DFT results

Q: What does PBEsol give for Zn on the Cd site (Zn_Cd) (site 3 of 6) in Cd₆S₃SeTe₂ (space group P3m1, #156) (1 in 18)?
A: The lattice constant a is 4.285 Å, the lattice constant c is 21.10 Å, the mean distance from the doped site to its 4 nearest neighbours is 2.473 Å and the change in volume per atom is -1.259 %.

Q: What does PBE give for Cd₂Zn₂S₃Te (space group Pmm2, #25)?
A: The lattice constant a is 4.119 Å, the lattice constant b is 4.166 Å and the lattice constant c is 11.76 Å.